DFT results

Formula & Space group & Case & Theory & Remark & Result \\
\hline
Pd5Ni3 & Cmm2 & - & PBE & - & calculated density 10.62 g cm⁻³; average nearest-neighbour interatomic distance 2.618 angstrom; unit-cell edge length a 5.430 angstrom; b lattice parameter 7.497 angstrom; c-axis lattice parameter 5.443 angstrom; avg. NN distance at the Pd site (12 neighbors) 2.708 angstrom \\
rhombohedral Nb4VN5 & R-3m & - & PET-OMat-S (machine-learned potential) & - & minimum optical phonon frequency ω_min at the Γ point (imaginary modes negative) -86.49 cm^-1 \\
ScAlN2 & I41/amd & - & PBEsol & - & calculated density 4.191 g cm⁻³; average nearest-neighbour interatomic distance 2.037 angstrom; unit-cell edge length a 4.355 angstrom; c-axis lattice parameter 8.352 angstrom; avg. NN distance at the Al site (6 neighbors) 2.116 angstrom \\
monoclinic MgSn5O6 & Cm & at 3 gigapascals & r2SCAN+D3(BJ) & - & distance from O to its farthest first-shell neighbor 2.220 angstrom; volume strain εV -6.694 % \\
orthorhombic ordered SnS0.5Se0.5 & Amm2 & - & rev-vdW-DF2 & - & electron effective mass m* 0.19 m₀ \\
rocksalt SrO & Fm-3m & - & MS2 & doubtful: it includes the strain energy of another functional's geometry & structural energy difference relative to the P63/mmc form -87.84 meV per atom \\
HfNbSe4 & - & sheet, uniaxial ΔL/L0 = +1% along the in-plane direction orthogonal to a shortest lattice vector & PBEsol & - & work function Φ 5.02 eV \\
orthorhombic ThCr2B6 & Immm & - & r2SCAN & - & distance from Th to its farthest first-shell neighbor 3.522 angstrom \\